First-principles data

r2SCAN+rVV10 gives the Ga3 K1 P4 Sn1(01-13) surface [No. 156] (remark: may be polar) a surface energy of 0.98 J m-2.
r2SCAN meta-GGA predicts that the Ge1 Nb1 Rh1(331) surface [No. 216] (remark: may be polar) has a surface energy of 2.27 J m-2.
r2SCAN+D4 gives the (001) surface of ZrTe2Se [P21/m] a surface energy of 0.14 J m-2.
r2SCAN meta-GGA gives the (0001) surface of PbSb2O6-type SrSb2O6 [P-31m] (remark: may be polar) a surface energy of 2.20 J m-2.
r2SCAN+rVV10 gives the Cu5 Sn1 Th1(112) surface [No. 62] a surface energy of 1.79 J m-2.
r2SCAN+rVV10 predicts that the Ga2 Te4 Zn3(136) surface [No. 25] has a surface energy of 0.51 J m-2.
r2SCAN meta-GGA predicts that the Cu1 Mg4 Pd3(321) surface [No. 229] has a surface energy of 1.30 J m-2.
r2SCAN meta-GGA predicts that the Cs2 Mg1 Mo4 O16 Ti1(-111) surface [No. 2] has a surface energy of 0.40 J m-2.
r2SCAN+rVV10 gives the Br1 Cs1 K8(10-12) surface [No. 156] a surface energy of 0.15 J m-2.
r2SCAN meta-GGA predicts that the (001) surface of TaW2Si6 [C222] has a surface energy of 2.16 J m-2.
r2SCAN meta-GGA gives the Ge3 La4(411) surface [No. 220] a surface energy of 1.05 J m-2.
r2SCAN+rVV10 gives the Bi2 Ge1 S4(0001) surface [No. 166] a surface energy of 0.14 J m-2.
r2SCAN+rVV10 predicts that a (010) slab of (C2H6)(CH4)(HCl)2(PCl2F) [No. 1] has a surface energy of 0.06 J m-2.
r2SCAN meta-GGA gives the layered perovskite La2Ti2O7(001) surface [No. 4] a surface energy of 0.67 J m-2.
r2SCAN meta-GGA predicts that the Re1 Zr8(31-2) surface [No. 12] has a surface energy of 1.79 J m-2.
r2SCAN+rVV10 predicts that the As5 Hf1 Ta4(10-11) surface [No. 160] has a surface energy of 1.48 J m-2.
r2SCAN+rVV10 gives the Nb7 O21 Sr6(3-1-21) surface [No. 148] a surface energy of 1.59 J m-2.
r2SCAN meta-GGA gives the In1 N1(110) surface [No. 216] a surface energy of 1.53 J m-2.
r2SCAN meta-GGA predicts that the Cd2 K2 O12 S3(111) surface [No. 198] (remark: perhaps lowered by a distortion) has a surface energy of 0.64 J m-2.
r2SCAN meta-GGA predicts that the Al1 N1 O1 Zn1(001) surface [No. 109] has a surface energy of 1.07 J m-2.
r2SCAN+rVV10 gives the Mg2 S3 Sc1(10-13) surface [No. 194] a surface energy of 1.17 J m-2.
r2SCAN+rVV10 predicts that the S5 Sn3 Te1(10-12) surface [No. 157] has a surface energy of 0.36 J m-2.
r2SCAN+rVV10 predicts that the (110) surface of YMoB4 [Pbam] has a surface energy of 3.02 J m-2.
r2SCAN meta-GGA predicts that the O1 Ti1 V3(001) surface [No. 129] has a surface energy of 2.68 J m-2.
r2SCAN+rVV10 gives the Mo16 S31(11-20) surface [No. 160] (remark: perhaps lowered by a distortion) a surface energy of 2.10 J m-2.
r2SCAN meta-GGA predicts that the Ga2 O7 Pd2(105) surface [No. 10] (remark: perhaps lowered by a distortion) has a surface energy of 1.19 J m-2.
r2SCAN+rVV10 gives the (011) surface of LiBF4 [Cmcm] a surface energy of 0.32 J m-2.
r2SCAN meta-GGA gives the Ni1 Rh2 Y3(113) surface [No. 63] (without spin polarization) a surface energy of 1.21 J m-2.
r2SCAN meta-GGA predicts that the B2 Cr1 V1(113) surface [No. 38] (without spin polarization) has a surface energy of 3.71 J m-2.
r2SCAN+rVV10 predicts that the K2 Mo1 O4(001) surface [No. 12] has a surface energy of 0.33 J m-2.
r2SCAN meta-GGA predicts that the Ag3 Li6 Sn1(001) surface [No. 123] has a surface energy of 0.42 J m-2.
r2SCAN+rVV10 gives the La3 N5 Ru1(101) surface [No. 140] a surface energy of 1.16 J m-2.